Computed values

Calculations on the removal of one surface atom as GeI4(g) on initially bare Ge(100), with buckled dimers (p(2×2)), after adsorbing 9.4 I per nm² (1.28 nm² cell) with r2SCAN+rVV10 (remark: not checked against measurements; a rebuilt layer, which a real surface needn't reach; an upper bound) yield a lowest removal energy found among the sites, with any ligands supplied by the surface of 1.39 eV.
Calculations on the removal of one surface atom as SiF3(g) on 4H-SiC(000-1) with one H on each top C atom, after adsorbing 3.1 HF per nm² (surface unit cell of 0.98 nm²) with r2SCAN+rVV10 (remark: not checked against measurements; a rebuilt layer, which a real surface needn't reach; an upper bound; on the hexagonally stacked one of this polytype's two terraces) yield a lowest removal energy found among the sites, with any ligands supplied by the surface of 4.13 eV.
With r2SCAN+rVV10, we obtain for the removal of one surface atom as SrCl2(g) on rearranged form of hydroxylated tetragonal SrTiO3(001), SrO-ended, with OH that bridge two Sr and lattice OH, after adsorbing 3.3 HCl per nm² (1.21 nm² cell) (remark: not checked against measurements; a rebuilt layer, which a real surface needn't reach; an upper bound) a lowest removal energy found among the sites, with any ligands supplied by the surface of 4.95 eV.